Computed values

| Formula | Case | Method | Remark | Result |
|---|---|---|---|---|
| amorphous InGaZnO4 of low density (5.53 g/cm³) | O atom (bonded to 1 Ga and 3 Zn; 3.63 Å from the defect) at an O vacancy (charge +2; the missing O was bonded to 1 Ga and 2 Zn; nearest metals Zn at 2.2 Å, Ga at 2.3 Å, Zn at 2.5 Å, Zn at 3.1 Å and Ga at 3.7 Å) | r²SCAN | not checked against measurements; a learned potential made the glass; without the cell's charged background, about 0.2 eV higher per unit of positive charge; with the core hole its sign may differ | initial-state contribution to the O 1s binding energy shift from the average over O atoms in the defect-free film 0.44 eV; initial-state O 1s core-level shift (CLS) from the same atom's binding energy in the pristine structure -0.05 eV |
| HBr adsorbate on Si–CH$_{3}$-functionalized α-cristobalite SiO$_{2}$(101) (Si–CH$_{3}$: 4.9 nm⁻²) | undissociated, 0.61 molecules/nm² | RPBE-D3//r2SCAN+rVV10 | not checked against measurements | adsorbate binding energy E$_{b}$ (more negative = stronger binding) -0.31 eV |